compound; theory; remark; energy barrier for passing through the monolayer from the landing site [eV]
one Co atom on free-standing pristine graphene, at 6% biaxial tension; rev-vdW-DF2 on r²SCAN+rVV10 geometries; not checked against measurements; 2.56
single Ti adatom on suspended graphene with a 555-777 divacancy (3 pentagons, 3 heptagons); RPBE on r²SCAN+rVV10 geometries; "not checked against measurements; assumes that the spin changes freely"; 3.96